{"formula": "ε-Ti2N", "sg": "P42/mnm", "case": "neutral N vacancy, 24-atom cell", "xc": "GGA-PBE", "DOS within ~0.4 eV of EF [states/eV per atom]": 0.636}